With phonons at Γ and the response to a field (r²SCAN), we obtain for Ag2PdO3 in #12 a low-frequency dielectric constant used as input to AMSET of 17.1 and an effective polar optical phonon energy ħω_po of 25 meV. Calculations on schafarzikite-type ZnSb2O4 (temperature: 900, bands: hse06, carriers: electrons, doping: 19) with phonons at Γ and the response to a field (r²SCAN) yield a low-frequency dielectric constant used as input to AMSET of 10.8 and an effective polar optical phonon energy ħω_po of 45 meV.